DFT results

With r²SCAN, we obtain for the (001) surface of scheelite-type BaWO4 [I41/a] (12.5 Å film) an electron affinity of 2.21 eV.
With PET-OMat-S (machine-learned potential), we obtain for monoclinic Nb2Mo16C9 [#5] (middle dopant pair) an interaction energy of the pair (negative for attraction) of -0.019 eV.
With mBEEF, we obtain for a bismuth-for-tellurium substitution (BiTe) in a sheet of TaWS3Te (1 in every 6 substituted) a density of states within about 0.4 eV of the Fermi level of 0.459 states/eV per atom.
With TASK, we obtain for the (100) surface of SrO2 [Immm] (10.5 Å film) an ionization potential of 2.89 eV.
With SCAN, we obtain for an iodine-for-bromine substitution (IBr) in a sheet of C3NH5Br (25% I substitution) (remark: doubtful) an electron affinity of 2.92 eV.
With TASK, we obtain for the (10-10) surface plane of trigonal Sr2MgS3 [#164] (slab thickness = 3.5 Å) a computed band gap of 2.58 eV.
With PBEsol, we obtain for the (10-11) surface of SrLa2 [P-3m1] (18.6 Å film) a work function of 2.73 eV.
With r²SCAN, we obtain for trigonal CrV2MoN4 [#156] a lowest optical phonon at the zone centre (negative if imaginary) of 153.7 cm⁻¹.
Calculations on the (11-20) surface of TaMoN2 [P-6m2] (7.2 Å film) with HSE06 yield a density of states within about 0.2 eV of the Fermi level of 0.420 states/eV per atom.
With r²SCAN+D3(BJ), we obtain for monoclinic InGa3Al2N6 [#5] (remark: doubtful: it includes the strain energy of another functional's geometry) an energy of formation of -0.89 eV per atom.
Calculations on rhombohedral Al7P5As2 [#160] with HSE06 yield a computed widest gap near the Fermi level of 1.905 eV and a computed gap between filled and empty levels of 1.905 eV.
Calculations on Te substituting for Br in a sheet of CuC2NH2Br (16.7% Te) with HSE06 (remark: doubtful) yield an ionization potential of 5.00 eV.
Calculations on monoclinic LaLuW2O8 [#5] with r²SCAN yield an energy of mixing from LuWO4 and LaWO4 in the C2/c structure of 11.98 meV/atom.
Calculations on a phosphorus-for-selenium substitution (P(Se)) (site 1 of 4) in monoclinic VSnS2Se2 [#6] (25% P substitution) with HSE06+D3(BJ) yield a density of states within about 0.4 eV of the Fermi level of 0.109 states/eV per atom, a spin polarisation near the Fermi level of 50.14 %, a net spin moment of the cell of 3.124 μB and a largest spin moment on one atom of 1.819 μB.
Calculations on an antimony-for-tin substitution (SbSn) in trigonal TlSnGaF6 [#143] (1 in every 6 substituted) with r²SCAN yield a lattice constant a of 5.692 Å, a lattice constant c of 5.250 Å, a mean distance from the doped site to its 3 nearest neighbours of 2.176 Å and a change in volume per atom of -0.436 %.
Calculations on the (001) surface plane of monoclinic NiVO4 [#12] (slab thickness = 6.0 Å) with r²SCAN+rVV10 (remark: doubtful: it includes the strain energy of another functional's geometry) yield a surface energy of 0.63 J/m².
With r²SCAN, we obtain for the (100) surface plane of tetragonal HfCo2B2 [#139] (slab thickness = 6.8 Å) a work function of 4.63 eV.
With r²SCAN, we obtain for the (100) surface plane of orthorhombic SrPtGa3 [#63] (slab thickness = 9.4 Å) a work function of 3.87 eV.
Calculations on a zinc-for-aluminum substitution (ZnAl) in hexagonal AlB2N3 [#186] (12.5% Zn substitution) with LDA (remark: doubtful) yield a net spin moment of the cell of 0.104 μB and a largest spin moment on one atom of 0.020 μB.
Calculations on the (11-20) surface plane of hexagonal VMo2CrN4 [#187] (slab thickness = 6.9 Å) with LDA (remark: doubtful: it includes the strain energy of another functional's geometry) yield a surface energy of 3.24 J/m².
Calculations on tetragonal V4Al5 [#139] with r²SCAN yield a volume of 14.2 Å³ per atom.
With LDA, we obtain for the (001) surface plane of tetragonal Cs2MgCl4 [#139] (slab thickness = 8.4 Å) an electron affinity of 0.39 eV.
With HSE06, we obtain for Mg3Y3PdAgAl [P-6] (remark: doubtful) a density of states within about 0.4 eV of the Fermi level of 0.533 states/eV per atom.
With PBEsol0, we obtain for a gold-for-cadmium substitution (AuCd) in monoclinic Na2CdGe2S6 [#9] (1 in every 4 substituted) a computed widest gap near the Fermi level of 1.831 eV, a computed gap between filled and empty levels of 1.615 eV, a net spin moment of the cell of 1 μB and a largest spin moment on one atom of 0.286 μB.